Within r2SCAN+rVV10, the etch step (*Si)2SiF2 + F(g) → (*Si)SiF3 + *Si• (F• breaking the Si-Si back bond; once the site has reacted with 1 F2) on Si(100)-(2×1), with one F on each dimer atom (1.18 nm² cell) (remark: its electronic state is in doubt) is found to have a bond distance of the new Si–F bond in the final state of 1.58 Å.
The etch step (*O)3SiH + HF(g) + HF(g) → (*O)3SiF + HF(g) + H2(g) (HF replacing H, with a second HF as the proton's relay) on α-cristobalite SiO2(101) with 4.9 Si-H per nm² (1.63 nm² cell) was studied in r2SCAN+rVV10, where its bond length d_Si–F in the product for the bond formed in the reaction equals 1.58 Å.